{"formula": "aqueous conversion of [Ge(C2H4O2)(OH)4]²⁻ (octahedral, singlet, ligand bound by 2 alcohol O) to [Ge(C2H5O2)(OH)5]²⁻ (octahedral, singlet, ligand bound by 1 alcohol O, protonated at alcohol O)", "case": "balanced by liquid water; ligand, in any protonation state: ethylene glycol", "xc": "ωB97M-V/SMD//B3LYP-D4 with no outer waters", "remark": "not checked against measurements", "standard Gibbs energy change at 25 °C [kJ/mol]": 25.6}
{"formula": "the aqueous conversion of [Ga(C10H13N2O8)(H2O)] (octahedral, singlet, ligand bound by 2 amine N and 3 carboxyl O, protonated at carboxyl O) to [Ga(C10H13N2O8)] (octahedral, singlet, ligand bound by 2 amine N and 4 carboxyl O, protonated at carboxyl O)", "case": "balanced by liquid water; ligand, in any protonation state: ethylenediaminetetraacetate", "xc": "ωB97M-V/SMD//B3LYP-D4 with 12 explicit outer waters and a learned potential's vibrations", "remark": "not checked against measurements; unsure by about 10 kJ/mol", "standard Gibbs energy change at 25 °C [kJ/mol]": 12.0}
{"formula": "aqueous conversion of [GaF3(OH)(H2O)]⁻ (trigonal bipyramidal, singlet) to [GaF3(OH)]⁻ (tetrahedral, singlet)", "case": "water in the balanced reaction taken as liquid", "xc": "ωB97M-V/SMD//B3LYP-D4 with no outer waters", "remark": "not checked against measurements", "standard Gibbs energy change at 25 °C [kJ/mol]": -12.7}
{"formula": "the aqueous conversion of [Sn(C10H12N2O8)(H2O)2] (square antiprismatic, singlet, ligand bound by 2 amine N and 4 carboxyl O) to [Sn(C10H12N2O8)(H2O)] (pentagonal bipyramidal, singlet, ligand bound by 2 amine N and 4 carboxyl O)", "case": "balanced by liquid water; ligand, in any protonation state: ethylenediaminetetraacetate", "xc": "r²SCAN-D4/SMD//B3LYP-D4 with no outer waters", "remark": "not checked against measurements", "standard Gibbs energy change at 25 °C [kJ/mol]": -18.0}
{"formula": "the aqueous conversion of [Ce(C5HF6O2)(H2O)6]²⁺ (square antiprismatic, doublet, ligand bound by 2 carbonyl O) to [Ce(C5HF6O2)(H2O)5]²⁺ (pentagonal bipyramidal, doublet, ligand bound by 2 carbonyl O)", "case": "balanced by liquid water; ligand, in any protonation state: hexafluoroacetylacetonate", "xc": "r²SCAN-D4/SMD//B3LYP-D4 with no outer waters", "remark": "not checked against measurements; Ce's f orbital was held fixed, which can move it by several kJ/mol", "standard Gibbs energy change at 25 °C [kJ/mol]": 17.2}
{"formula": "aqueous conversion of [TeO(C6H5O7)(OH)3]²⁻ (octahedral, singlet, ligand bound by 1 alcohol O and 1 carboxyl O, protonated at carboxyl O) to [TeO(C6H4O7)(OH)2]²⁻ (octahedral, singlet, ligand bound by 1 alcohol O and 2 carboxyl O)", "case": "balanced by liquid water; ligand, in any protonation state: citrate", "xc": "r²SCAN-D4/SMD//B3LYP-D4 with no outer waters", "remark": "not checked against measurements", "standard Gibbs energy change at 25 °C [kJ/mol]": 10.3}
{"formula": "aqueous conversion of [Ge(C6H4O2)(H2O)] (trigonal pyramidal, singlet, ligand bound by 2 phenolic O) to [Ge(C6H4O2)(H2O)2] (seesaw, singlet, ligand bound by 2 phenolic O)", "case": "balanced by liquid water; ligand, in any protonation state: catecholate", "xc": "r²SCAN-D4/SMD//B3LYP-D4 with no outer waters", "remark": "not checked against measurements", "standard Gibbs energy change at 25 °C [kJ/mol]": 8.8}
{"formula": "aqueous conversion of [Ce(C8H4O4)(H2O)8]⁺ (tricapped trigonal prismatic, doublet, ligand bound by 1 carboxyl O) to [Ce(C8H4O4)(H2O)7]⁺ (square antiprismatic, doublet, ligand bound by 1 carboxyl O)", "case": "balanced by liquid water; ligand, in any protonation state: phthalate", "xc": "ωB97M-V/SMD//B3LYP-D4 with no outer waters", "remark": "not checked against measurements", "standard Gibbs energy change at 25 °C [kJ/mol]": -2.5}